Computed values

Compound, Symmetry, System, Functional, Result
cubic CsRb2Bi, "Fm-3m, no. 225", -, MS2, calculated minimum direct energy gap 0.676 eV
MgIn2GeN4, Pm, -, DFT-r2SCAN, conduction-band effective mass 0.12 m_0
PdIn, Pm-3m, +1% biaxial strain in the (111) plane, DFT-HSE06, DOS near E_F (about ±0.2 eV) 0.267 states/eV per atom; mean magnitude of the group velocity on the Fermi surface 12.89 10⁵ m/s; elastic strain energy 2.711 meV atom⁻¹; average in-plane stress (tensile positive) 2.328 GPa
hexagonal YHf2B6, "P6/mmm, no. 191", -, DFT-PBEsol, average volume per atom 10.4 A^3/atom